Computed values

Crystal	Space group	Theory	Remark	Formation energy [eV/atom]
Hf2Ta3N4	P-3m1	PBEsol	-	-1.4
CsAgAu2Se2 (cesium silver gold selenide)	C2/m, monoclinic	HSE06	-	-0.6
YZn2O6 (yttrium zinc oxide)	P-31m, trigonal	TPSS	doubtful: it includes the strain energy of another functional's geometry	-1.0
Mg2CuInS4 (magnesium copper indium sulfide)	I-42m, tetragonal	PBEsol	-	-1.0